According to TASK, interstitial H near the GeO2/Ge(001) interface (0.3 Å into the amorphous GeO2 from interface 2, bonded to 1 O at charge +1, bonded to 1 O at charge -1) (remark: one site in one model; shallow levels aren't counted; includes a wider rearrangement of the stack; the H stays a proton, with its electrons on the stack's own atoms) has a ground-state charge state in the p-type limit (E_F at the Ge VBM) of 1 e and a q(E_F = E_C), Ge of -1 e.
At the TASK level, a germanium vacancy (V_Ge) in the vicinity of the Ge(001)-HfO2 interface (7.5 Å into the Ge from interface 1, the upper (001) face of Ge against HfO2, at a site bonded to 4 Ge) (remark: one site in one model; shallow levels aren't counted; a nearby site is lower; a lower state of another sort isn't counted) shows a ground-state charge state in the p-type limit (E_F at the Ge VBM) of 0.00 e and a q(E_F = E_C), Ge of -3 e.
According to HISS, interstitial H near the interface of pseudomorphic Ge on Si(001) (7.3 Å into the Ge from interface 1, bonded to 2 Ge at charge +1, bonded to 1 Ge at charge -1) (remark: one site in one model; shallow levels aren't counted) has a ground-state charge state in the p-type limit (E_F at the Ge VBM) of 1 e and a q(E_F = E_C), Ge of -1 e.